MnC10O2N8H8 (No. 2) by r²SCAN+rVV10 -> high-frequency edge of the phonon DOS 3211 cm^-1, highest LO phonon frequency at Γ 3211 cm^-1, average phonon frequency ⟨ω⟩ 958 cm^-1, ΘD from the first moment of the phonon DOS 1837 K, width of the widest forbidden frequency range between phonon bands 717 cm^-1, energy of zero-point lattice vibrations 178.1 meV atom⁻¹